DFT results

crystal; space group; case; functional; remark; result
amorphous indium-gallium oxide (3:1 In:Ga); -; "O atom (bonded to 2 In and 1 Ga; to 3 In and 1 Ga without the defect; 2.74 Å from the defect) at an O vacancy holding two H (charge +2; as one H on metal and a hydroxyl; the missing O was bonded to 2 In and 2 Ga; nearest metals Ga at 2.0 Å, In at 2.2 Å, Ga at 2.2 Å, In at 2.7 Å and Ga at 3.4 Å)"; r²SCAN; "such values missed their lab check; a learned potential made the glass"; "¹⁷O quadrupole coupling C_Q (eQV_zz/h) -4.69 MHz; asymmetry parameter η of the electric field gradient tensor 0.79"
the aqueous cleavage of the Zn-O bond of Zn(OH)(H2O)2-OZn(OH)(H2O)2 (a cluster model of an oxide of In, Ga, Zn or Sn, such as IGZO or ITO) by water; -; 3 further explicit waters, in pure water, hydrolysis; B3LYP-D4/C-PCM; "this method missed its lab check; the metal has fewer neighbors than in many solids, so may react far more easily than its film; the metal may hold too few waters; ωB97M-V's barriers on metals are below measured ones; forms with a further bridge, which can be much lower, were left out"; free energy difference at 25 °C between the two points that fix the ωB97M-V barrier (upper minus lower) 39.1 kJ/mol
reactant complex of the gas-phase abstraction Ru(C2H5)Cp(CO)2 + OH → Ru(CH3CH)Cp(CO)2 + H2O; -; spin multiplicity 2; ωB97X-D3(BJ); -; "r(C–H) of the scissile bond 1.11 Å; MBO(C–H) for the bond broken during the reaction 0.92; distance between the O and H atoms that become bonded in the reaction 2.74 Å; Mayer bond order for the oxygen–hydrogen bond established in the course of the reaction 0.00"
substitutional Al at the Ni site 4.0 Å below the Ni/Si-terminated NiSi(111) surface; -; indexed with b < a < c; BEEF-vdW on rescaled rev-vdW-DF2 geometries; the same calculation in rev-vdW-DF2 missed its lab check on pure metals; Al-on-Ni substitutional formation energy E_form with chemical potentials from the elemental solids (Ni ferromagnetic) 1.78 eV
amorphous indium-zinc oxide (1:1 In:Zn); -; "O atom (bonded to 2 In and 2 Zn; 3.34 Å from the defect) at interstitial H (charge -1; as a hydroxyl; nearest metals In at 2.6 Å, Zn at 2.6 Å, In at 2.6 Å, Zn at 2.7 Å and In at 2.9 Å)"; r²SCAN; "such values missed their lab check; a learned potential made the glass; it may ionize in a larger cell; metals trap two of the electrons, and in HSE06 such forms are almost never as stable as charge +1"; "¹⁷O quadrupole coupling C_Q (eQV_zz/h) 1.11 MHz; asymmetry parameter η of the electric field gradient tensor 0.72"
GaN (wurtzite, P6_3mc); -; (0001) epitaxial film, in-plane biaxial strain -1%; GGA-PBEsol; not checked against measurements; square of the thickness-mode electromechanical coupling factor k_t 1.0 %
monoclinic (P21/c) HfO2 with Si on 3.12% of the cation sites and Ti on 3.12% of the cation sites; -; stress-free, one quasi-random Hf30SiTiO64 cell; HSE; not checked against measurements; orientationally averaged ε_∞ 4.27
Mg-substituted Pbca Hf0.5Zr0.5O2 (antipolar orthorhombic), Mg/(all cations) = 3.12%, compensating O vacancy site fraction = 1.56%; -; epitaxially strained to the (001) plane of the polar phase at 0% biaxial strain, in its own lowest-energy orientation, single Zr16Hf15MgO63 SQS; r2SCAN+rVV10; -; "CN_eff(Mg) 5.9; average bond length of Mg 2.132 Å; CN_eff(Hf) 6.7; average bond length of Hf 2.130 Å; CN_eff(Zr) 6.8; average bond length of Zr 2.151 Å"
Cl at the Σ5 symmetric tilt GB in bcc Mo with boundary plane (310) and tilt axis [001]; -; dopant on Mo site, 3.19 dopant atoms/nm²; r2SCAN + Landauer transport; "this method missed its lab check on pure metals' clean boundaries; may not be converged"; "impurity-induced excess boundary resistance (resistance × area) 0.226 fΩ m²; area-specific resistance 0.894 fΩ m²; 1 − T̄ (T̄ = mean electron transmission probability) 52.3 %; areal Landauer conductance 0.5849 ×10¹⁵ S/m²"
TiN (titanium nitride); Fm-3m; fluorine interstitial, p(F2) = 1 bar, compound formation neglected; r2SCAN+rVV10 on rescaled r2SCAN geometries; not checked against measurements; "base-10 logarithm of the solid solubility of fluorine at 100 °C in atoms per matrix atom -36.6; base-10 logarithm of the solid solubility of fluorine at 400 °C in atoms per matrix atom -22.5; base-10 logarithm of the solid solubility of fluorine at 800 °C in atoms per matrix atom -15.9"
Ga-substituted polar orthorhombic HfO2 with Ga on 18.8% of cation sites and 4.69% of the O sites vacant to compensate it; -; zero external stress, random alloy modelled by one Hf26Ga6O61 SQS; r2SCAN+rVV10; -; "CN_eff(Ga) 4.7; average bond length of Ga 1.938 Å; CN_eff(Hf) 6.4; average bond length of Hf 2.115 Å; CN_eff(O) 3.2; average bond length of O 2.082 Å"
extra H atom at an interstitial site near the amorphous Al2O3/amorphous InGa3Zn2O8 interface; -; 6.4 Å deep in the amorphous InGa3Zn2O8 measured from interface #1, number of bonds: 1 to O for charge +1 e, 2 to Zn for charge -1 e; HISS; "one site in one model; one charge is only metastable; the glass itself may hold the carrier; the same calculation in HSE06 missed its lab check"; (+1/-1) charge transition level above the VBM of amorphous InGa3Zn2O8 4.10 eV
α-quartz SiO2; P3221; Al on Si's site; r2SCAN with HSE06 band edges + a polaron self-interaction correction; "the host's gap may be too narrow; this method missed its lab check"; "(-1/0) CTL above the VBM 2.55 eV; (-1/0) CTL below the CBM 5.25 eV"
bare Ir(111) slab; -; "C atom (in C14H17Ru; bonded to 3 C, and to Ir of the surface) of reacted Ru(EtCp)2 (split into C14H17Ru (on Ir) and H (on Ir)), at a coverage of 0.98/nm²"; RPBE ΔSCF on r2SCAN+rVV10 geometries; "not checked against measurements; other products may be lower"; core-level C 1s binding-energy shift (relative to C bonded to 3 C and Ru in gaseous Ru(EtCp)2, after adding the adsorbate-free surface's work function) -0.18 eV
amorphous HfO2 with 6.7 OH per nm²; -; tetrakis(dimethylamido)zirconium adsorbed, 1.19 nm² cell; transition-state theory on rev-vdW-DF2//r2SCAN+rVV10; "not checked against measurements; one patch of a glass that a learned potential made"; "Arrhenius activation energy E_a,des for desorption of the intact molecule, T = 250 °C 0.76 eV; log10(k_des/s⁻¹) for molecular desorption at 150 °C 10.7; log10(k_des/s⁻¹) for molecular desorption at 250 °C 12.5"
clean W(110) surface after uptake of 7.1 H atoms/nm²; -; reaction H(g) → H(surface), 0.85 nm² surface cell; r2SCAN+rVV10; this method missed its lab check; mean energy change of the reaction on going from zero to this coverage -3.19 eV